We ran PBEsol on rhombohedral Zr3Ge2SiN8 [#160] and found that its formation energy from the elements is -0.85 eV/atom.
We ran HSE06 on hexagonal VNbLi2S4 [#187] (remark: doubtful: it includes the strain energy of another functional's geometry) and found that its formation energy from the elements is -1.37 eV/atom.
When orthorhombic Ni5Mo [#65] is calculated with SOGGA (remark: doubtful: it includes the strain energy of another functional's geometry), the formation energy from the elements is -0.06 eV/atom.
We ran PBEsol on tetragonal AgZrMg2 [#139] and found that its formation energy from the elements is -0.05 eV/atom.
When SbBPAs [R3m] is calculated with r2SCAN+rVV10, the formation energy from the elements is 0.00 eV/atom.
When MnAu9Pt2 [P4/mmm] is calculated with OFR2 (remark: doubtful: it includes the strain energy of another functional's geometry), the formation energy from the elements is -0.01 eV/atom.
We ran HSE06 on rhombohedral BeMgLi2N2 [#160] (remark: doubtful: it includes the strain energy of another functional's geometry) and found that its formation energy from the elements is -0.65 eV/atom.
We ran HSE06 on orthorhombic GaIn3N3Sb [#38] and found that its formation energy from the elements is 0.23 eV/atom.
We ran r2SCAN+rVV10 on WRhPtPd [P4mm] (remark: doubtful: it includes the strain energy of another functional's geometry) and found that its formation energy from the elements is -0.20 eV/atom.
We ran MACE-MPA-0 (machine-learned potential) on MnNi2In3 [P4/mmm] and found that its formation energy from the elements is 0.00 eV/atom.
When SmNi2Sb2 [I4/mmm] is calculated with SevenNet-0 (machine-learned potential) (remark: not the ground state), the formation energy from the elements is -0.58 eV/atom.
We ran LDA on VRh3 [Pm-3m] and found that its formation energy from the elements is -0.39 eV/atom.
We ran rVV10 on orthorhombic C3H5Sb3O8 [#36] and found that its formation energy from the elements is -0.71 eV/atom.
When InCoGaF6 [C2] is calculated with HSE06, the formation energy from the elements is -2.48 eV/atom.
When orthorhombic Ni4Os [#71] is calculated with PET-OMat-S (machine-learned potential), the formation energy from the elements is 0.07 eV/atom.
When tetragonal AuNiPd6 [#123] (magnetic ordering: ferromagnetic) is calculated with WC (remark: doubtful: it includes the strain energy of another functional's geometry), the formation energy from the elements is 0.01 eV/atom.
When RhPtCuAl3 [Pmm2] is calculated with PBEsol, the formation energy from the elements is -0.26 eV/atom.
When monoclinic PdTi4Hf2Sb [#6] is calculated with PBEsol, the formation energy from the elements is -0.36 eV/atom.
We ran PET-MAD-S 1.6 (machine-learned potential) on ZrAgIn [P-62m] and found that its formation energy from the elements is -0.23 eV/atom.
We ran PBEsol on In5Ga3Bi8 [C2/m] and found that its formation energy from the elements is 0.08 eV/atom.
When trigonal H2Ca2O3 [#164] is calculated with r2SCAN+rVV10, the formation energy from the elements is -2.39 eV/atom.
When Ag4In2Sn [R-3m] is calculated with vdW-DF-cx (remark: doubtful: it includes the strain energy of another functional's geometry), the formation energy from the elements is 0.05 eV/atom.
When monoclinic ordered In0.5Ga0.5Cl3 [#5] is calculated with PET-MAD-S 1.6+D3(BJ) (machine-learned potential), the formation energy from the elements is -1.41 eV/atom.
We ran PBEsol on monoclinic FeTi5 [#12] and found that its formation energy from the elements is -0.12 eV/atom.